First-principles data

Compound, Space group, Case, Theory, Remark, Result
monoclinic hafnium(IV) oxide, P2_1/c, "Au in an interstitial position, μ_tot(q = +2) = 1 μB, μ_tot(q = +1) = 0 μB", HSE06 hybrid DFT, one charge is never the lowest (negative U); one vibration describes it poorly; such values missed their lab check, "SHR in charge state +2, from the geometry of charge state +1 130; ħΩ (charge +2, +2/+1 configuration coordinate) 12 meV; SHR in charge state +1, from the geometry of charge state +2 120; ħΩ (charge +1, +2/+1 configuration coordinate) 12 meV; full width at half maximum of the emission band at 0 K for electron capture at charge +2 0.38 eV"
CuAu-ordered Ga0.5Al0.5As, P-4m2, "Ge dopant on a Ga site, ordered compound, μi set to the pure elements", rev-vdW-DF2 with HSE06 band edges, not checked against measurements, E_form (EF at midgap) 1.00 eV; most stable charge state with the Fermi level at midgap 1 e
the gas-phase ion-pair formation e⁻ + GaFCl → GaCl⁺ + F⁻ + e⁻, -, -, CCSD(T)//ωB97X-D3(BJ), not checked against measurements, thermochemical threshold at 0 K 9.67 eV
Au, Fm-3m, "Ge migration by the vacancy mechanism, path: the lowest for long-range travel, on Au's site, paired with a vacancy of Au", RPBE, a rival form or path lies close; the same calculation in PBEsol missed its lab check, "lowest principal component of the activation elastic dipole tensor, transition state minus the orientation average of the ground state (positive if the crystal expands) 0.8 eV; intermediate principal value of the saddle-point elastic dipole tensor relative to the orientation-averaged ground state (positive = expansive) 0.9 eV; maximum eigenvalue of the elastic dipole difference P_saddle − ⟨Pgs⟩, with ⟨ ⟩ the average over orientations (positive = expansive) 4.2 eV"
the gas-phase dissociative electron attachment e⁻ + CuCp(OH) → Cu(OH) + Cp⁻, -, -, B2GP-PLYP-D3(BJ)//ωB97X-D3(BJ), not checked against measurements; the double hybrid and the other functionals disagree, thermochemical threshold at 0 K -0.43 eV
monoclinic ZrO2 (P21/c) alloyed with Ge at 6.25% of the metal sites, -, "polar-phase (001) in-plane lattice, ε∥ = 0%, this phase in its lowest-energy epitaxial orientation, single quasirandom Zr30Ge2O64 supercell", r²SCAN+rVV10, not checked against measurements, theoretical bandgap (counting any defect levels) 3.86 eV
the (411) twin boundary in θ-CuAl2, -, -, r2SCAN meta-GGA, -, "radius of the largest empty sphere, measured to the nearest atom center 2.26 Å"
Ga vacancy (V_Ga) near the heterojunction of pseudomorphic Al0.5Ga0.5N with GaN(0001), -, "6.0 Å into the Al0.5Ga0.5N from interface 2, the N face, (000-1), of GaN against Al0.5Ga0.5N, at a site bonded to 4 N, Fermi level at the VBM of GaN, against α-Ga", r2SCAN meta-GGA, one site in one model; not checked against measurements, formation energy of the defect with charge q = 0 7.42 eV; formation energy of the defect with charge q = -1 8.13 eV; formation energy of the defect with charge q = -2 9.26 eV
amorphous Ga-Zn oxide (Ga:Zn = 1:5), -, "O atom (bonded to 2 Ga and 1 Zn; 2.50 Å from the defect) at interstitial H (charge -1; as a hydroxyl; nearest metals Zn at 2.4 Å, Zn at 2.4 Å, Zn at 2.4 Å, Ga at 2.9 Å and Zn at 2.9 Å)", LAK on r²SCAN geometries, "such values missed their lab check; a learned potential made the glass; metals trap two of the electrons, and in HSE06 such forms are almost never as stable as charge +1", ¹⁷O C_Q 4.78 MHz
"InN(0001) 2×2 (N adatoms, H-covered)", -, "reaction In(CH3)3(g) + H* → In(CH3)2* + CH4(g) (exchange with a surface group; the molecule's C atom bonds to the surface group's H atom, and the rest of the molecule stays on the surface) at a surface N adatom, slab model with a 1.30 nm² lateral cell", r²SCAN+rVV10, -, "d(C–H) at the TS (bond formed) 1.44 Å; R(In-C) in the transition-state geometry, bond broken 2.48 Å; R(N-H) in the transition-state geometry, bond broken 1.33 Å; lower bound on the size of the imaginary frequency along the reaction coordinate at the TS 1469 cm⁻¹"
monoclinic Hf0.5Zr0.5O2 (P21/c) alloyed with Si at 6.25% of the metal sites, -, "polar-phase (001) in-plane lattice, ε∥ = +1%, this phase in its lowest-energy epitaxial orientation, single quasirandom Hf15Zr15Si2O64 supercell", r2SCAN meta-GGA, not checked against measurements, "shortest cell edge in the pseudocubic setting 5.085 Å; bpc (apc ≤ bpc ≤ cpc) 5.152 Å; max(apc, bpc, cpc) 5.373 Å"
C + Al system (two neutral atoms in free space), -, "lowest electronic state found, relative to the separated-atom limit", scalar-relativistic CCSD(T), not checked against measurements, interatomic potential at 0.7 Å 81.87 eV; interatomic potential at 0.8 Å 53.12 eV; interatomic potential at 0.9 Å 35.49 eV; interatomic potential at 1 Å 23.55 eV; interatomic potential at 1.1 Å 15.08 eV; interatomic potential at 1.2 Å 9.179 eV